Crystal	Space group	Case	Theory	Density of states within about 0.4 eV of the Fermi level [states/eV per atom]	Spin polarisation near the Fermi level [%]	Net spin moment of the cell [μB]	Largest spin moment on one atom [μB]
LuCrO<sub>4</sub>	I4<sub>1</sub>/amd, tetragonal	neutral O vacancy, supercell of 36 atoms	DFT-r2SCAN	0.334	99.97	8	1.950